Computed values

[r2SCAN+rVV10] Rb3NpSb3Se8 (R-3m): electron density of states mass = 4.6 m_e, effective density of conduction states at 300 K = 2.5e+20 per cm³, distance to the next conduction band of its spin = 0.00 eV, hole mass = 0.84 m_e, hole density of states mass = 0.97 m_e, effective density of valence states at 300 K = 2.4e+19 per cm³
[r2SCAN+rVV10] trigonal Bi2Te2BrCl (P3m1): electron density of states mass = 0.28 m_e, effective density of conduction states at 300 K = 3.8e+18 per cm³, distance to the next conduction band = 0.23 eV, hole mass = 0.90 m_e, hole density of states mass = 1.7 m_e, effective density of valence states at 300 K = 5.6e+19 per cm³
[r2SCAN] Li8P2S (Immm): electron density of states mass = 0.50 m_e, effective density of conduction states at 300 K = 8.8e+18 per cm³, distance to the next conduction band = 1.93 eV, hole mass = 0.70 m_e, hole density of states mass = 1.5 m_e, effective density of valence states at 300 K = 4.7e+19 per cm³
[r2SCAN+U] monoclinic Cs3UBr2Cl6 (C2/m): electron density of states mass = 15 m_e, effective density of conduction states at 300 K = 1.4e+21 per cm³, distance to the next conduction band of its spin = 0.00 eV, distance to the conduction bottom of the other spin = 0.45 eV, hole mass = 30 m_e, hole density of states mass = 20 m_e
[r2SCAN+U] orthorhombic NaCuNi2F8 (Cmmm): electron density of states mass = 3.8 m_e, effective density of conduction states at 300 K = 1.8e+20 per cm³, distance to the next conduction band of its spin = 0.54 eV, hole mass = 12 m_e, hole density of states mass = 20 m_e, effective density of valence states at 300 K = 2.2e+21 per cm³
[r2SCAN+U+rVV10] CsCeCo2Cl8 (R-3): electron density of states mass = 28 m_e, effective density of conduction states at 300 K = 3.7e+21 per cm³, distance to the next conduction band of its spin = 0.00 eV, distance to the conduction bottom of the other spin = 0.44 eV, hole density of states mass = 23 m_e, effective density of valence states at 300 K = 2.8e+21 per cm³
[r2SCAN] monoclinic Ba2BiNbO6 (C2/m): electron density of states mass = 0.66 m_e, effective density of conduction states at 300 K = 1.4e+19 per cm³, distance to the next conduction band = 0.21 eV, hole mass = 0.43 m_e, hole density of states mass = 0.85 m_e, effective density of valence states at 300 K = 2e+19 per cm³
[r2SCAN+rVV10] tetragonal Cs2PuI2Br4 (I4/mmm): electron density of states mass = 8.7 m_e, effective density of conduction states at 300 K = 6.5e+20 per cm³, distance to the next conduction band of its spin = 0.02 eV, hole density of states mass = 23 m_e, effective density of valence states at 300 K = 2.7e+21 per cm³, distance to the next valence band of its spin = 0.34 eV
[r2SCAN+rVV10] monoclinic Rb3Nd2HoTe6 (C2/m): electron density of states mass = 1.3 m_e, effective density of conduction states at 300 K = 3.9e+19 per cm³, distance to the next conduction band = 0.19 eV, hole mass = 0.54 m_e, hole density of states mass = 1.0 m_e, effective density of valence states at 300 K = 2.7e+19 per cm³
[r2SCAN] cubic KSi (potassium silicide) (P-43n): electron density of states mass = 2.6 m_e, effective density of conduction states at 300 K = 1e+20 per cm³, distance to the next conduction band = 0.00 eV, hole mass = 1.3 m_e, hole density of states mass = 6.1 m_e, effective density of valence states at 300 K = 3.8e+20 per cm³
[r2SCAN+rVV10] triclinic C7H10I2N2OSe (P-1): electron density of states mass = 7.0 m_e, effective density of conduction states at 300 K = 4.6e+20 per cm³, distance to the next conduction band = 0.02 eV, hole mass = 6.4 m_e, hole density of states mass = 8.1 m_e, effective density of valence states at 300 K = 5.7e+20 per cm³
[r2SCAN] monoclinic Na3ScTi2Se6 (C2/m): electron density of states mass = 2.3 m_e, effective density of conduction states at 300 K = 8.9e+19 per cm³, distance to the next conduction band of its spin = 0.08 eV, hole mass = 16 m_e, hole density of states mass = 12 m_e, effective density of valence states at 300 K = 1.1e+21 per cm³
[r2SCAN] rhombohedral Rb2Pb(SeO3)2 (R-3m): electron density of states mass = 0.48 m_e, effective density of conduction states at 300 K = 8.2e+18 per cm³, distance to the next conduction band = 0.81 eV, hole mass = 3.4 m_e, hole density of states mass = 10 m_e, effective density of valence states at 300 K = 8.1e+20 per cm³
[r2SCAN+rVV10] tetragonal CdGa2Po4 (I-4): electron density of states mass = 0.053 m_e, effective density of conduction states at 300 K = 3.1e+17 per cm³, distance to the next conduction band = 1.00 eV, hole mass = 0.40 m_e, hole density of states mass = 0.85 m_e, effective density of valence states at 300 K = 2e+19 per cm³
[r2SCAN+rVV10] rhombohedral K3Ce3US8 (R-3m): electron density of states mass = 7.7 m_e, effective density of conduction states at 300 K = 5.4e+20 per cm³, distance to the next conduction band of its spin = 0.12 eV, distance to the conduction bottom of the other spin = 0.77 eV, hole density of states mass = 21 m_e, effective density of valence states at 300 K = 2.3e+21 per cm³
[r2SCAN+U] Co3OF5 (P21): electron density of states mass = 28 m_e, effective density of conduction states at 300 K = 3.7e+21 per cm³, distance to the next conduction band of its spin = 0.18 eV, hole mass = 31 m_e, hole density of states mass = 21 m_e, effective density of valence states at 300 K = 2.4e+21 per cm³